1. InAs:N (F-43m, N_N = 2.8×10²⁰ cm⁻³, 1.56% of As sites), periodic dopant array, charge state q = 0, cell fixed to the undoped r2SCAN+rVV10 lattice, no SOC: LAK on r2SCAN geometries (remark: not checked against measurements) change in VBM energy due to doping, with the host atom cores as reference -0.011 eV, valence-band-edge spectral weight after doping 97 %, VBM weight on N 0.6 %, CBM energy of the doped crystal relative to the pristine CBM, after alignment at the host cores -0.223 eV, retained spectral weight at the conduction band minimum (CBM) 81 %, N character at the bottom of the conduction band 2.5 %